F/a-HfO2 at 6.7 F atoms nm⁻², N atom (bonded to N) of intact adsorbed N2O, surface coverage 0.84 nm⁻² by r2SCAN ΔSCF on r2SCAN+rVV10 geometries (remark: not checked against measurements; one small patch, and a learned potential made the glass; the surface is metastable, as it has a lower form) -> initial-state contribution to the N 1s core-level shift relative to N bonded to N in gas-phase N2O 1.36 eV